Computed values

Ir(PF3)4 on P-precovered Ir(111) (5.0 P/nm²), periodic surface cell of 1.61 square nanometres
functional: optB88-vdW//rev-vdW-DF2
remark: the same calculation in rev-vdW-DF2 missed its lab check on clean surfaces
E_f (vs. Ir(s), HF(g), PH3(g), H2(g)): -8.95 eV

Al(CH3CH(CH2)CH3)(dmap) adsorbed on Al/Cu-terminated θ-CuAl2(101), dmap: 1-dimethylamino-2-propoxide
functional: RPBE//rev-vdW-DF2
remark: the same calculation in rev-vdW-DF2 missed its lab check
formation energy E_f with respect to solid aluminum and gaseous CH4, H2O, NH3 and H2: 7.42 eV

OH adsorbed on Rh(111) precovered with 1.9 (EtCp) per nm², 1.57 nm² cell
functional: rev-vdW-DF2
remark: this method missed its lab check on clean surfaces
formation energy ΔE_f with respect to gaseous H2O and H2: -0.03 eV

CH2CH2OH on CO/Ru(0001) at a precoverage of 9.8 CO/nm², periodic surface cell of 1.02 square nanometres
functional: RPBE//rev-vdW-DF2
remark: the same calculation in rev-vdW-DF2 missed its lab check on clean surfaces
E_f [CH4(g)/H2O(g)/H2(g) reference]: 3.14 eV
E_ads − E_ads(clean surface), positive if weaker: 0.64 eV